transition-state theory on optB88-vdW//r²SCAN+rVV10 (no better than guessing on published processes) run on adsorbate-free W(110) against non-crystalline Si3N4 with 4.3 NH2 and 4.3 NH per square nanometre, initial uptake of tricarbonyl(cycloheptatriene)molybdenum with no inhibitor, partial pressure of the precursor: 10 Pa (remark: r2SCAN+rVV10 missed its lab check on sticking probabilities; first steps on ideal surfaces, not a film's selectivity; one patch of a glass that a learned potential made; the slab has a lower form; this approach missed its lab check on selectivity; uptake on W(110) may be too high) finished: lg of the substrate-to-substrate uptake rate ratio, W(110) divided by Si3N4, T = 150 °C = 12.3, lg of the substrate-to-substrate uptake rate ratio, W(110) divided by Si3N4, T = 250 °C = 11.0, lg of the substrate-to-substrate uptake rate ratio, W(110) divided by Si3N4, T = 350 °C = 10.1